WC in #187, Re in solid solution, rich limits set by the pure elements or spontaneous vacancies, ignoring other compounds | r²SCAN (remark: this method missed its lab check) | equilibrium activation energy of diffusion by W vacancies, from its most stable site (W-rich) 10.57 eV | equilibrium activation energy of diffusion by W vacancies, from its most stable site (C-rich) 10.11 eV
W2C in #162, Ca in solid solution, rich limits set by the pure elements or spontaneous vacancies, ignoring other compounds | r²SCAN (remark: this method missed its lab check) | equilibrium activation energy of diffusion by W vacancies, from its most stable site (W-rich) 4.37 eV | equilibrium activation energy of diffusion by W vacancies, from its most stable site (C-rich) 4.33 eV